Simulation summary

AgBi2Te4 [P-3m1] by r2SCAN+rVV10 => ΔE_f -0.06 eV per atom
La7B [Pmm2] by r²SCAN => ΔE_f -0.08 eV per atom
BiRuTcO6 [P312] by r²SCAN => ΔE_f -1.36 eV per atom
Sc4MgSi2 [P31m] by r²SCAN => ΔE_f -0.52 eV per atom
GaTi3O6 [Cmmm] by r2SCAN+U => ΔE_f -2.92 eV per atom
Y2BiNiO6 [P1] by r2SCAN+U+rVV10 => ΔE_f -2.56 eV per atom
Y2PtP2S [P4/nmm] by r2SCAN+rVV10 => ΔE_f -1.40 eV per atom
Fe6SnGe [P4/mmm] by r²SCAN => ΔE_f 0.05 eV per atom
MgMo2N4 [P6_3/mmc] by r²SCAN => ΔE_f -0.78 eV per atom
Gd2UO6 [P-3m1] by r²SCAN => ΔE_f -3.66 eV per atom
TiIrO4 [Cmmm] by r²SCAN => ΔE_f -2.07 eV per atom
LiTiO2 [Imma] by r²SCAN => ΔE_f -2.86 eV per atom
Mg4SnB2 [C2/m] by r²SCAN => ΔE_f -0.13 eV per atom
TiV2Al [F-43m] by GGA-PBEsol => ΔE_f -0.12 eV per atom
TiTa2O7 [Pnma] by r2SCAN+rVV10 => ΔE_f -3.18 eV per atom
Cr3MnAl2 [P4mm] by GGA-PBEsol => ΔE_f -0.16 eV per atom
MoSe [Pmm2], non-spin-polarized by r2SCAN+rVV10 => ΔE_f -0.44 eV per atom; vs experiment: Mo6Se6 (phase not stated): formation enthalpy -478.4 kJ/mol (298 K, fluorine combustion calorimetry)
Zn3Ga2N5 [P-3m1], no spin by r²SCAN => ΔE_f -0.15 eV per atom
Ba4Mo2TcO12 [R-3m] by r2SCAN+U => ΔE_f -2.65 eV per atom
NbPt3Si [P4/mbm] by r²SCAN => ΔE_f -0.45 eV per atom
ZnNbF6 [P-1] by r²SCAN => ΔE_f -3.00 eV per atom
LiMg2Ti4VN8 [P-4m2] by GGA-PBEsol => ΔE_f -1.40 eV per atom
LiMo4Co5Ge5 [I-4] by r2SCAN+rVV10 => ΔE_f -0.18 eV per atom
RuPS [P2_1/c], non-spin-polarized by r2SCAN+rVV10 => ΔE_f -0.79 eV per atom
Rb2FeAl3 [P4/nmm] by r²SCAN => ΔE_f 0.03 eV per atom
GeV2S7 [P-3m1] by r2SCAN+rVV10 => ΔE_f -0.58 eV per atom
Cd2GeTe4 [I-4] by HSE06+D3 => ΔE_f -0.29 eV per atom
Mn2RhO6 [P42/mnm] by r²SCAN => ΔE_f -1.63 eV per atom
Mn2O(SO4) [I4_1/amd] by r2SCAN+U => ΔE_f -1.84 eV per atom
Nb2VMn6 [P1] by r²SCAN => ΔE_f 0.02 eV per atom
ZrCoRh2 [Cmcm] by r²SCAN => ΔE_f -0.52 eV per atom
BiNb2O7 [P6_3/mmc] by r2SCAN+rVV10 => ΔE_f -2.21 eV per atom